First-principles data

Zn2Hf4N3 in P63/mmc, no. 194; r²SCAN; magnetization M: 0.00 μ_B/atom
YZn3AlTi3O12 in R-3; r²SCAN; magnetization M: 0.00 μ_B/atom
Sc2InN in P63/mmc, no. 194; PBEsol; magnetization M: 0.00 μ_B/atom
Ag2ZnSiS4 in Pc; r²SCAN; magnetization M: 0.00 μ_B/atom
RbTl3Cr2V2Cl10F2 in P1, no. 1; r²SCAN (remark: the magnetic order is undecided); magnetization M: 0.00 μ_B/atom
MgFeRh2 in Fm-3m, no. 225; r²SCAN; magnetization M: 1.10 μ_B/atom
Sc16HfSi15O56 in R-3m, no. 166; r²SCAN; magnetization M: 0.00 μ_B/atom
Sm4CdZnPd2O12 in P-1, no. 2; r²SCAN (remark: 4f moments left out); magnetization M: 0.00 μ_B/atom
TaCuGa2 in P4/mmm, no. 123; r²SCAN; magnetization M: 0.00 μ_B/atom
La7Ni4Sb3Te6 in P31m, no. 157; r2SCAN+rVV10; magnetization M: 0.00 μ_B/atom
ThUPt2 in Pmmn, no. 59; r²SCAN; magnetization M: 0.00 μ_B/atom
Sc2MoSi2 in P4/mbm; PBEsol; magnetization M: 0.00 μ_B/atom
alabandite (manganese sulfide); r²SCAN; magnetization M: 0.00 μ_B/atom
RbK3Cu12Se8 in Pm; r²SCAN; magnetization M: 0.00 μ_B/atom
Ta2Au2C in P-3m1; r²SCAN; magnetization M: 0.00 μ_B/atom
Ca2Lu2Si2O9 in P21/c; r²SCAN; magnetization M: 0.00 μ_B/atom
YMg7 in P-43m, no. 215; r²SCAN; magnetization M: 0.00 μ_B/atom
Lu2C in P-3m1; r²SCAN (remark: the magnetic order is undecided); magnetization M: 0.08 μ_B/atom
CoIr3Ga4 in Im-3m, no. 229; r²SCAN (remark: the magnetic order is undecided); magnetization M: 0.08 μ_B/atom
V3ON3 in I-4, no. 82; r²SCAN; magnetization M: 0.00 μ_B/atom
Cs6O3Te2 in Pm-3m, no. 221; r2SCAN+rVV10; magnetization M: 0.00 μ_B/atom
Tl4TiS4 in P-1, no. 2; r2SCAN+rVV10; magnetization M: 0.00 μ_B/atom
AlTiAsO6 in P321; r²SCAN; magnetization M: 0.00 μ_B/atom
TmMgScCS2 in P3m1; r²SCAN (remark: 4f moments left out); magnetization M: 0.00 μ_B/atom
Dy2MgGeO6 in P21/c, no. 14; HSE06 (remark: 4f moments left out); magnetization M: 0.00 μ_B/atom
TiGeO4 in Pmma, no. 51; r2SCAN+U; magnetization M: 0.00 μ_B/atom
CaAg4PbBi2Cr16O56 in I4, no. 79; r²SCAN; magnetization M: 0.00 μ_B/atom
CsNb3O6 in R-3; r2SCAN+rVV10; magnetization M: 0.00 μ_B/atom
KBa14LaSc16O40 in Pm, no. 6; r²SCAN; magnetization M: 0.00 μ_B/atom
aluminate sodalite Sr4Al6WO16 in I-43m, no. 217; r²SCAN; magnetization M: 0.00 μ_B/atom
Hf12Ti35P in Amm2, no. 38; r²SCAN; magnetization M: 0.00 μ_B/atom
RhPdCu2Sn8Sb4 in I4/mmm; r²SCAN; magnetization M: 0.00 μ_B/atom